Computed values

At the RPBE ΔSCF on r2SCAN+rVV10 geometries level, a surface Ru atom (bonded to H, 6 Al and 4 Ru; level with the adsorbate-free surface's top heavy atom) beside intact adsorbed SiH3(NiPr2) on clean (110)-oriented RuAl surface (adsorbed at an areal density of 1.00/nm²) (remark: its lab check passed, but had no case like this; at best metastable, as a reacted form is lower) shows a Ru 3d5/2 binding energy shift relative to the substrate peak of -0.06 eV.
According to RPBE ΔSCF on r2SCAN+rVV10 geometries, a Ru atom (bonded to 7 C, and to 3 Ru of the surface) of intact adsorbed tricarbonyl(2,3-dimethylbutadiene)ruthenium on (2×2)-O/Ru(0001) (0.25 ML, hcp hollow) (adsorbed at an areal density of 0.99/nm²) (remark: not checked against measurements; at best metastable, as a reacted form is lower; less sure for a transition metal in a compound) has a core-level Ru 3d5/2 binding-energy shift (relative to Ru bonded to 7 C in gaseous Ru(dmbd)(CO)3, after adding the adsorbate-free surface's work function) of -1.49 eV.